First-principles data

Compound & System & Theory & Remark & Result \\
\hline
hydroxylated α-cristobalite SiO2(101) (single silanols, 4.9 OH/nm²) & C atom (in a molecule with no bond to the surface; bonded to 2 H, C and P) of intact adsorbed BuPO3H2, surface coverage 0.61 nm⁻² & PBEsol ΔSCF on r2SCAN+rVV10 geometries & its lab check passed, but had no case like this & EB(C 1s) (adsorbate-free surface E_vac = 0, calibrated to one experimental line) 290.78 eV \\
clean Ru(0001) & C atom (in C6H18N3Sn; bonded to 3 H and N; one of 6 alike) of reacted Sn(NMe2)4 (split into C6H18N3Sn (on Ru) and C2H6N (on Ru)), surface coverage 0.99 nm⁻² & r2SCAN ΔSCF on r2SCAN+rVV10 geometries & its lab check passed, but had no case like this; other products may be lower & BE(C 1s) relative to the Fermi edge with single-line experimental calibration 285.33 eV \\